Calculated properties

1. the gas-phase dissociation Bi(NMe2)2 → Bi(NMe2) + NMe2: PBE0-D3(BJ)//ωB97X-D3(BJ) (remark: not checked against measurements; a ground state's spin is unsure) bond dissociation energy at 0 K 1.37 eV
2. monoclinic HfO2 (P21/c), Ni on Hf's site, charge -1, spin 1/2, about C1 symmetry, nucleus: O with 2 Hf at 2.01 to 2.08 Å and 1 Ni at 2.14 Å, 2.14 Å from the atom with the most spin: DD-PBE0 on HSE06 geometries (remark: the ground state is unsure) isotropic ¹⁷O hyperfine constant A_iso -56.3 MHz, oxygen-17 anisotropic hyperfine constant b, defined by A∥ = a + 2b -12.4 MHz, ¹⁷O nuclear quadrupole coupling e²Qq/h -2.36 MHz, spin-up minus spin-down electron count in the atom's Voronoi cell 0.072 electrons
3. N_O defect in a-In-Ga-Zn-O with a cation ratio of In:Ga:Zn = 3:2:1, on a fourfold-coordinated O site with Ga (1.85, 1.97 Å) and In (2.25, 2.63 Å) neighbors in the defect-free host: HSE06 (relaxed in HSE06) (remark: a learned potential made the glass; not checked against measurements, and a related check on crystals missed; one site in one model; includes a lasting rearrangement of the glass) (0/1−) level's depth below the conduction band minimum 1.35 eV, (1+/1−) level relative to the valence band maximum 1.27 eV, (0/1−) level relative to the valence band maximum 1.25 eV
4. H-covered Si(111), reaction H* + H* → H2(g) (recombinative desorption) at two neighbouring top atoms (Si-H and Si-H), 1.15 nm² cell: HSE06-D3(BJ)//r²SCAN+rVV10 (remark: r2SCAN+rVV10 missed its lab check on barriers) reaction barrier 2.41 eV, Ea,rev (from adsorbed products) 0.15 eV, overall activation energy, largest rise from any state to a later one, with desorption included 2.41 eV
5. the gas-phase dissociative ionization e⁻ + Mg(OMe) → Mg⁺ + OCH3 + 2 e⁻: B2GP-PLYP-D3(BJ)//ωB97X-D3(BJ) (remark: not checked against measurements) 0 K thermochemical limit for the reaction 10.09 eV
6. molybdenite (molybdenum(IV) sulfide) (P6₃/mmc, no. 194), H-Nb pair (Hᵢ–Nb_Mo), 2H polytype, at the measured lattice, charge 0, Cs symmetry, local vibrational mode: the highest of 3, mainly a stretch of S-H: DFT-r2SCAN (remark: the structure may be metastable in r2SCAN) v = 0 → 1 transition wavenumber in this mode's one-dimensional anharmonic potential 2338 cm-1, anharmonic first-overtone frequency 4516 cm-1, anharmonic fundamental frequency with H replaced by D 1711 cm-1, ν(H)/ν(D) (anharmonic) 1.367, (ν_anh − ν_harm)/ν_harm -6.1 %
7. one adsorbed Cu atom at an A-type step (square microfacet) of Cu(111) with an alternating Cu–Co step edge: transition-state theory on RPBE with PBEsol's prefactor (remark: the same calculation in r2SCAN+rVV10 missed its lab check on barriers; the added element's arrangement is assumed; the prefactor is assumed, and may be tenfold off) rate constant k(25 °C) per path for descent of the step by the exchange mechanism 1.8e+06 s⁻¹, rate constant k(100 °C) per path for descent of the step by the exchange mechanism 2.9e+07 s⁻¹, rate constant k(250 °C) per path for descent of the step by the exchange mechanism 7.1e+08 s⁻¹, rate constant k(400 °C) per path for descent of the step by the exchange mechanism 4.2e+09 s⁻¹
8. clean RuAl(110) surface, surface Ru atom (bonded to 6 Al and 4 Ru, and to Cl of the adsorbate; 0.1 Å above the adsorbate-free surface's top heavy atom) beside intact adsorbed SiH3Cl, coverage = 1.00/nm2: r²SCAN on r²SCAN+rVV10 geometries (remark: at best metastable, as a reacted form is lower) initial-state Bader charge of Ru (no core hole) -1.61 e, final-state Bader charge of Ru, including the core-hole charge -1.45 e
9. hydroxylated monoclinic ZrO2(-111), with 4.5 bridging OH per nm², reaction O-H* + Ru(tmm)(CO)3 → O-Ru(CO)3(tmm·H)* (Ru(tmm)(CO)3 = tricarbonyl(trimethylenemethane)ruthenium) at a full inhibitor layer of 3-hexyne (bound by hexyne + H* → C6H11*; 3.0 per nm²), less one molecule per cell,, 1.33 nm² cell: rev-vdW-DF2//r²SCAN+rVV10 (remark: not checked against measurements; the reference layer relaxed to a lower form) ETS relative to the separated reactants 1.00 eV, activation barrier from the adsorbed state 1.38 eV, inhibitor-induced shift in transition-state energy (inhibited minus uninhibited surface, each at its best site) 0.61 eV, ΔE_rxn (separated reactants → adsorbed products) 0.00 eV
10. polar orthorhombic (Pca21) HfO2 with Mg on 6.25% of the cation sites and compensating vacancies on 3.12% of the O sites, (111) film at +2% biaxial strain, one quasi-random Hf30Mg2O62 cell, single domain, axis 1 the long one and 3 along the polarization as counted from fluorite: DFT-PBEsol (remark: not checked against measurements) d33,eff of a clamped film along the film normal 4.79 pm/V
11. amorphous In-Ga-Zn oxide (In:Ga:Zn = 2:1:2), O atom (neighbours Ga at 1.81 Å (which has 3 O), Zn at 1.97 Å (4 O), In at 2.10 Å (6 O); 3.04 Å from the defect) at an O vacancy (charge +1; the missing O was bonded to 1 In, 1 Ga and 1 Zn; nearest metals Ga at 1.8 Å, Zn at 1.9 Å, In at 2.4 Å, Zn at 3.3 Å and Zn at 3.4 Å): LAK on r²SCAN geometries (remark: not checked against measurements; a learned potential made the glass; this form is never the stable one in HSE06) Fermi contact coupling A_iso of ¹⁷O -37.5 MHz, principal ¹⁷O HFCC (smallest in magnitude) -27.8 MHz, intermediate-magnitude principal value of the ¹⁷O hyperfine tensor -28.0 MHz, principal ¹⁷O hyperfine coupling constant of largest magnitude -56.7 MHz
12. clean Si(001)-(2×1) with one subsurface P atom just below the reaction site, reaction SiH2Cl2(g) → SiHCl2* + H* (dissociative adsorption) at the two atoms of one dimer (bare Si and bare Si), 2.36 nm² surface cell: HSE06-D3(BJ)//r²SCAN+rVV10 (remark: not checked against measurements; its electronic state is in doubt) E_ads before reaction (negative = bound) -0.58 eV, E(product) − E(separated reactants) -2.59 eV